Computed values

Task: estimate the DFT-LDA result for Se-site Cl (Cl_{Se}) in trigonal HfSe₂ (hafnium diselenide) (P3̄m1, No. 164) (under -0.75% of biaxial strain in the (0001) plane, 1 in 18) (remark: doubtful: it includes the strain energy of another functional's geometry).
Answer: substitution energy E_sub -0.89 eV

Task: estimate the SevenNet-l3i5+D3(BJ) (machine-learned potential) result for Be-site Sb (Sb_{Be}) in cubic Be₄TeO₇ (F4̄3m, No. 216) (1 in 16).
Answer: substitution energy E_sub 7.16 eV

Task: estimate the PET-OMAD-S (machine-learned potential) result for Pd-site Cu (Cu_{Pd}) in monoclinic PdPtSe₄ (P2₁/c, No. 14) (1 in 4) (remark: doubtful: it includes the strain energy of another functional's geometry).
Answer: substitution energy E_sub 0.73 eV

Q: What does PET-OMAD-S (machine-learned potential) give for Se-site S (S_{Se}) (next to 3 Ti) in trigonal PtTiSe₄ (P3̄m1, No. 164) (1 in 16) (remark: doubtful: it includes the strain energy of another functional's geometry)?
A: The substitution energy E_sub is -0.28 eV.